DFT results

Ca4Zr3O10 (space group I4/mmm) by DFT (r2SCAN) -> formation energy -3.42 eV per atom